Ti₂Ta₂Zn (100) surface (space group Fmmm), 5.2 Å thick film by LDA → calculated band gap 0.00 eV
ScNiPt₃Au (space group R3m) by PBEsol → calculated band gap 0.00 eV
Sc2TeS (space group P63/mmc), (11-20) surface, 7.6 Å film by HISS → calculated band gap 0.00 eV
Mg₂Ni₃In (space group P6₃/mmc) by LDA → calculated band gap 0.00 eV
Sc3Au2Cu (space group P4/mmm), (101) surface, 9.4 Å film by PBEsol → calculated band gap 0.00 eV
WGe₂ (space group Fmmm) by HSE06 → calculated band gap 0.00 eV
BaPd2InAl (space group P4/nmm), (100) surface, 4.6 Å film by WC → calculated band gap 0.00 eV
Co4PdAl5 (space group P4/mmm), (101) surface, 5.5 Å film by LDA+SOC → calculated band gap 0.00 eV
SrMgH₄ (010) surface (space group Cmc2₁), 19.9 Å thick film by LDA → calculated band gap 2.46 eV
Cd₂Hg₄S₃Se₃ (space group Cm) by WC → calculated band gap 0.00 eV
Sc₅Pd₄Al (110) surface (space group P4/mmm), 9.3 Å thick film by r2SCAN+SOC → calculated band gap 0.00 eV
BaCuCrTe₃ (010) surface (space group P2₁/m), 8.4 Å thick film by optB88-vdW → calculated band gap 0.00 eV
ScZr₈, (001)-cut slab, thickness ~9 Å, Hf replacing the outermost Sc atoms by r²SCAN → calculated band gap 0.00 eV
Co2PdNi (space group I-4m2), (100) surface, 7.3 Å film by HSE06 → calculated band gap 0.00 eV
IrPdCuGa (space group F-43m), (110) surface, 4.2 Å film by HSE06 → calculated band gap 0.00 eV
AuInTe₂ (001) surface (space group I-42m), 20.7 Å thick film by HSEsol → calculated band gap 1.89 eV
Ca₅AuZn₄ (110) surface (space group P4/mmm), 10.2 Å thick film by HSE06 → calculated band gap 0.00 eV
In2CoNiSb2 (space group R3m), (11-20) surface, 8.7 Å film by HSE12 → calculated band gap 0.00 eV
MgFe3C (space group Pm-3m) by LDA → calculated band gap 0.00 eV
CsCuCdSeS (space group C2/m) by GW (G₀W₀@PBEsol) → calculated band gap 2.91 eV
InSe (space group C2/m) by PBEsol+D3(BJ) → calculated band gap 0.25 eV [lab value: InSe (phase not stated): band gap 1.3 eV (300 K)]
Ti₃MoGa₂ (space group P4/mmm) by HSE06 → calculated band gap 0.00 eV
Ag₅Ga₄ (110) surface (space group I4/mmm), 14.0 Å thick film by HSE06 → calculated band gap 0.00 eV
Y₄Au₃Zn (110) surface (space group P4/mmm), 10.1 Å thick film by HSE06 → calculated band gap 0.00 eV